LAK on r²SCAN geometries predicts that an In atom (bonded to 5 O and 1 H; to 6 O without the defect; 2.29 Å from the defect) at an O vacancy holding one H (charge +1; as H on metal; the missing O was bonded to 2 In and 1 Ga; nearest metals In at 2.0 Å, In at 2.4 Å, Ga at 2.4 Å, Ga at 3.2 Å and Zn at 3.5 Å) in amorphous In-Ga-Zn oxide (In:Ga:Zn = 3:1:2) (remark: such values missed their lab check, which had only other elements; a learned potential made the glass) has a quadrupole coupling C_Q of ¹¹⁵In of -234 MHz.
DFT-r2SCAN predicts that Ru (space group P63/mmc) (in shear on (0001) along [1-100], other stresses relaxed) has a volume change (at 17.5% shear strain) of 1.5 %.
DFT-r2SCAN gives the B-Pt pair (B_Si–Pt_Si) in diamond cubic Si (charge 0, Cs but nearly C3v symmetry, local vibrational mode: the 2nd highest of 2) a harmonic wavenumber of 567 cm-1, a harmonic wavenumber (64-site cell, one k-point) of 562 cm-1 and a harmonic wavenumber (¹⁰B in place of ¹¹B at the defect's B) of 587 cm-1.
PBE0-D3(BJ)//ωB97X-D3(BJ) predicts that the gas-phase electron-impact dissociative ionization e + NbOBr → NbBr⁺ + O + 2e (remark: not checked against measurements) has a thermochemical threshold energy at 0 K of 14.47 eV.
optB88-vdW//rev-vdW-DF2 predicts that the reaction MoO2I2(g) + 2 H2(g) → Mo(s) + I2(g) + 2 H2O(g) (remark: this method missed its lab check, putting depositions too far uphill) has an electronic reaction energy of 0.87 eV, a reaction free energy with each gas at 1 bar (200 °C) of 1.15 eV, a reaction free energy with each gas at 1 bar (300 °C) of 1.13 eV and a reaction free energy with each gas at 1 bar (400 °C) of 1.13 eV.
RPBE on r²SCAN+rVV10 geometries predicts that a shorted capacitor of tetragonal (P4mm) PbTiO3 (001) between Pt(001) electrodes (17 cation planes thick, ending in TiO2, at -3% biaxial strain, fcc Pt strained to fit the film, abrupt single-domain model) (remark: the same calculation in HSE06 missed its lab check) has an electron barrier (interface that the polarization points away from) of 1.19 eV, an electron barrier (interface that the polarization points toward) of 1.40 eV, a hole barrier (interface that the polarization points away from) of 0.66 eV and a hole barrier (interface that the polarization points toward) of 0.45 eV.
r²SCAN ΔSCF gives an O atom (neighbours Ga at 1.88 Å (which has 4 O), Ga at 1.93 Å (5 O), Zn at 1.93 Å (4 O)) in amorphous In-Ga-Zn oxide (In:Ga:Zn = 1:3:2) (defect-free, quenched sample 1) (remark: not checked against measurements; a learned potential made the glass) a core-level O 1s binding-energy shift (relative to its element's mean in the defect-free film) of 0.43 eV.
r²SCAN-D4//ωB97X-D3(BJ) predicts that the polar dissociation of an isolated SiF2(NiPr2) molecule to SiF(NiPr2)⁺ and F⁻ by electron impact (remark: not checked against measurements) has a thermochemical threshold energy at 0 K of 9.57 eV.
PBEsol ΔSCF on r²SCAN+rVV10 geometries predicts that a surface O atom (bonded to H and 2 Al, and to Al of the adsorbate; donating 2 H bonds to O; 0.1 Å above the adsorbate-free surface's top heavy atom) beside intact adsorbed AlF3 on hydroxylated (0001) surface of α-Al2O3 with a bridging OH density of 15.3 nm⁻² (coverage 0.73 × 10¹⁴ cm⁻²) (remark: its lab check passed, but had no case like this) has a core-level O 1s binding energy (from the vacuum level of the adsorbate-free surface, calibrated to one measured line) of 536.96 eV and a core-level O 1s binding-energy shift (relative to the substrate's own line) of 2.62 eV.
PBEsol ΔSCF on r²SCAN+rVV10 geometries gives an F atom (in F4S, which has no bond to the surface; bonded to S; one of 2 alike) of reacted SF6 (split into F4S (with no bond to the surface) and 2 × F (on Ti)) on (111) face of TiN with a full O adlayer, one-third H-capped, occupying the positions of the missing next N layer (coverage 1.08 × 10¹⁴ cm⁻²) (remark: not checked against measurements; an idealized termination; other products may be lower; a charge-transfer final state, so the main line may lie higher) a core-level F 1s binding-energy shift (relative to F bonded to S in gaseous SF6, after adding the adsorbate-free surface's work function) of -3.90 eV.
DFT-PBEsol gives the band of the Si-N stretch of NH2 bonded to Si (mixed with the motion of the slab's own bonds; 3 modes per cell) at the reacting site before the step N-H* + Hf(OMe)4 → N-Hf(OMe)3* + MeOH on β-Si3N4(0001) covered with NH2 (6.0 nm⁻²) and NH (6.0 nm⁻²) (1.5 nm² per periodic cell) a mean length of the stretching bonds of 1.732 Å.
r²SCAN+rVV10 gives the removal of one surface atom as HfCl4(g) on m-HfO2(-111), clean before modification, with 6.9 O nm⁻² converted to 2 Cl each (1.31 nm² slab cell) (remark: not checked against measurements; a rebuilt layer, which a real surface needn't reach; an upper bound) a removal energy (at the easiest site found, with any ligands taken from the surface) of 0.97 eV.
HSE06-D3(BJ)//r²SCAN+rVV10 gives the reaction [C2H3O2]* + Ru(EtCp)(NC4H4) → EtCp* + [C2H3O2]Ru(NC4H4) (Ru(EtCp)(NC4H4) = (ethylcyclopentadienyl)(pyrrolyl)ruthenium) at a full inhibitor layer of acetic acid (bound by AcOH + OH* → C2H3O2* + H2O; 0.7 per nm²) on methylated a-SiO2 (SiOCH model) with 2.8 Si-CH3 and 1.4 OH per nm² (in-plane cell area 1.45 nm²) (remark: not checked against measurements; one patch of a glass that a learned potential made; the by-product is still bonded; the slab may have a lower form) a reaction energy (from the separated reactants to an intermediate that still holds the by-product) of 2.33 eV.
r²SCAN on r²SCAN+rVV10 geometries predicts that a vacuum-separated Hf0.5Zr0.5O2 (001) slab containing 6 cation planes and constructed from the non-centrosymmetric orthorhombic structure (space group Pca2_1) (polar axis c, Hf and Zr in alternate planes, 1×2 cell, with 2 × (OH⁻ added on the positive face and H⁺ added on the negative face), doped with 1 Sr for Hf and 1 O vacancy per 53 Å² cell, dopants in the middle layers) (remark: not checked against measurements; the doped film is only metastable) has a solution energy (taking up rock-salt SrO and giving off monoclinic HfO2) of -0.043 eV per Sr.
DFT-r2SCAN gives polar orthorhombic (Pca21) Hf0.5Zr0.5O2 ((001) film at -2% biaxial strain, one quasi-random Hf16Zr16O64 cell, uniform polarization reversal with the polar and spacer layers swapping roles) (remark: not checked against measurements) a switching barrier of 65.6 meV per formula unit and a spontaneous polarization (half the charge switched along c) of 58.9 μC/cm².
DFT-r2SCAN predicts that F on O's site in amorphous In-Zn oxide (In:Zn = 1:3) (at an O site originally bonded to Zn at 1.95 Å, Zn at 1.99 Å, Zn at 2.04 Å, In at 2.08 Å, Fermi level at the conduction band minimum, against ½F2 and ½O2) (remark: a learned potential made the glass; not checked against measurements; one site in one model; may include the glass's own relaxation) has a formation energy (charge +1) of -1.12 eV.
ωB97M-V//ωB97X-D3(BJ) predicts that gaseous RuF2Cl2 (name: dichlorodifluororuthenium) (remark: a ground state's spin is unsure) has a change in the cation's energy on relaxing from the neutral's geometry of -0.32 eV and a change in the anion's energy on relaxing from the neutral's geometry of -1.32 eV.
r²SCAN-D4//ωB97X-D3(BJ) gives the gas-phase dissociative ionization e⁻ + IrF(CO)3 → Ir(CO)3 + F⁺ + 2 e⁻ (remark: not checked against measurements) a thermochemical threshold energy at 0 K of 22.19 eV.
optB88-vdW//rev-vdW-DF2 gives SiCl2I_ads → SiClI_ads + Cl_ads on silicon-terminated tetragonal MoSi2(112) (remark: not checked against measurements) a reaction energy (each species adsorbed separately) of -0.32 eV.
harmonic transition-state theory on RPBE//rev-vdW-DF2 predicts that decomposition of surface-bound CH3CH2C to CH3CHC* and H* on Ru/Si-terminated CsCl-type RuSi (110) has a log10 of the forward rate constant in s⁻¹ (200 °C) of 8.4, a log10 of the forward rate constant in s⁻¹ (300 °C) of 9.1, a log10 of the forward rate constant in s⁻¹ (400 °C) of 9.7 and a log10 of the backward rate constant in s⁻¹ (300 °C, per site at unit coverages) of 9.5.
LAK on r²SCAN geometries predicts that an O atom (bonded to 3 In and 1 Ga; 3.33 Å from the defect) at an O vacancy (charge +2; the missing O was bonded to 2 In and 2 Zn; nearest metals In at 2.0 Å, Zn at 2.4 Å, In at 2.7 Å, Zn at 2.8 Å and In at 3.4 Å) in amorphous oxide with a metal composition of In:Ga:Zn = 4:1:1 (remark: such values missed their lab check; a learned potential made the glass; includes a lasting rearrangement of the glass; the sign means little, as η is near 1) has a quadrupole coupling C_Q of ¹⁷O of 2.59 MHz.
DFT-HSE06 gives polar orthorhombic (Pca21) Hf0.5Zr0.5O2 with La on 6.25% of the cation sites, Sc on 6.25% of the cation sites and compensating vacancies on 3.12% of the O sites (stress-free, one quasi-random Hf14Zr14La2Sc2O62 cell) (remark: the polar phase is strongly distorted) a mean static permittivity (at fixed strain) of 25.3, a static permittivity along the long axis a (at fixed strain) of 21.1, a static permittivity along b (at fixed strain) of 26.0 and a static permittivity along the polar axis c (at fixed strain) of 28.8.
DFT-HSE06 predicts that C replacing O (C_O) in hexagonal La2O3 (most stable geometry for each charge state) (remark: the supercell may bias an open shell's anisotropy; not checked against measurements) has a transition level above the valence band top at a hydrostatic volume change of -1.5% (0/-1) of 3.026 eV, a transition level above the valence band top at a hydrostatic volume change of +1.5% (0/-1) of 3.005 eV, a transition level above the valence band top at -2% biaxial strain in the (001) plane (0/-1) of 2.959 eV, a transition level above the valence band top at +2% biaxial strain in the (001) plane (0/-1) of 2.950 eV, a transition level above the valence band top at -1% strain under uniaxial stress along [100] in the most favourable orientation (0/-1) of 2.986 eV and a transition level above the valence band top at +1% strain under uniaxial stress along [100] in the most favourable orientation (0/-1) of 3.011 eV.
DD-PBE0 gives interstitial Cl in amorphous In-Zn oxide (In:Zn = 2:1) (at a site where it rests at charge -1 as a chloride ion, with Cl bonded to Zn at 2.61 Å, In at 2.69 Å, In at 2.91 Å, Fermi level at the conduction band minimum, against ½Cl2) (remark: a learned potential made the glass; not checked against measurements; one site in one model) a formation energy (charge -1) of -0.87 eV.